Computed values

Calculations on an O atom (bonded to 1 Al at 1.81 Å and 4 Hf at 2.06 to 2.71 Å; 2.3 Å from the defect's centre; 0.5 Å into the amorphous HfO2 from the interface) at an O vacancy (charge -1; spin moment 1 μB; 1.7 Å into the amorphous HfO2 from the interface) in a stack of a-HfO2 on a-Al2O3 with HSE06 ΔSCF (remark: atoms' shifts narrowly missed their lab check; one small model of the interface; the mean of any spin-split line; includes a wider rearrangement of the stack) yield an O 1s CLS vs. mean BE inside defect-free a-HfO2 of 0.36 eV. With PBEsol ΔSCF on r²SCAN geometries, we obtain for Te on O's site in alpha-quartz SiO2 (space group P3221) (charge 0, atom: O with 2 Si at 1.61 to 1.63 Å, 3.5 Å from the defect) (remark: such values missed their lab check) an O 1s core-level binding energy shift from the defect-free crystal of -0.06 eV.